Formula & Space group & Theory & Elastic stiffness c33 [GPa] & Elastic stiffness c44 [GPa] & Elastic stiffness c66 [GPa] & measured \\
\hline
alpha-Mg3Bi2 & P-3m1 & revTPSS & 71.6 & 16.5 & 14.5 & - \\
buetschliite (K2CaC2O6) & - & PBE0 & 48.5 & 14.3 & 41.0 & - \\
intermetallic CeSn3 & Pm-3m & optB86b-vdW & 94.0 & 46.0 & 46.0 & - \\
KF & Fm-3m & revPBE+D3 & 62.3 & 12.1 & 12.1 & C44 = 12.5 GPa (cubic, single crystal, 298 K) \\